DFT results

transition-state theory on r2SCAN+rVV10 predicts that the reaction [C4H9S]* + MoO2Cl2 → Cl* + [C4H9S]MoO2Cl at a full inhibitor layer of butanethiol (bound by BuSH → C4H9S* + ½ H2; 5.0 per nm²), less one molecule per cell, on Mo(110), with half a layer of O in threefold hollows (2×1) (1.82 nm² cell, gas at 10 Pa) (remark: not checked against measurements; the reference layer relaxed to a lower form; the separated products may be too high; with estimated vibrations) has an Arrhenius activation energy for desorption of the gaseous product at 400 °C of 1.66 eV, a log10 of the pre-exponential of the product desorption step in s⁻¹ at 400 °C of 19.5 and a base-10 logarithm of the product desorption rate constant in s⁻¹ at 400 °C of 7.1.
rev-vdW-DF2//r2SCAN+rVV10 gives the reaction O-H* + MoF6 → O-MoF5* + HF (with that O pulled off the surface) on hydroxylated monoclinic HfO$_2$($\bar{1}$11) surface with 2.3 terminal and 2.3 bridging OH groups per nm² (1.31 nm² of surface per supercell) (remark: not checked against measurements; the gaseous product is hardly bound there) a ΔE$_r$ for forming the adsorbed products from the non-interacting reactants of -1.67 eV.
transition-state theory on r2SCAN+rVV10 gives MoCl5 adsorbed on bare Cu(110) (1.08 nm² cell, gas at 10 Pa) a log10 θ$_{mol}$,eq (fractional, non-reactive) at 250 °C of 0.0.
transition-state theory on optB88-vdW//r2SCAN+rVV10 predicts that (cyclopentadienyl)indium adsorbed on a full inhibitor layer of aniline (bound by aniline → C6H6N* + ½ H2; 4.5 per nm²) on clean TiN (100) facet (1.78 nm² supercell, gas pressure 10 Pa) (remark: not checked against measurements; its electronic state is in doubt; with estimated vibrations) has a log10 θ$_{mol}$,eq (fractional, non-reactive) at 250 °C of -9.3.